Simulation summary

compound & space group & system & functional & result \\
\hline
MgNi$_{2}$O$_{3}$(O$_{2}$) & No. 63 & (010) surface & r2SCAN meta-GGA & adsorption energy of H2O by r2SCAN -0.90 eV; adsorption energy of NH3 by r2SCAN -1.04 eV; adsorption energy of H2O less that of NH3 by r2SCAN 0.14 eV \\
Zr4Ni7Si8 & P-42m & - & DFT (PBEsol) & bulk modulus 174 GPa \\